{"compound": "Cd₃Zn₅S₅Se₃", "space_group": "Cm", "system": "point defect As_Se (next to 2 Cd and 2 Zn), sublattice concentration 1/6", "method": "GGA-PBEsol", "ΔE_sub [eV]": 1.84}
{"compound": "Ga₂Te₅", "space_group": "I4/m", "system": "point defect Pb_Ga, sublattice concentration 1/16", "method": "WC", "remark": "doubtful: it includes the strain energy of another functional's geometry", "ΔE_sub [eV]": 0.99}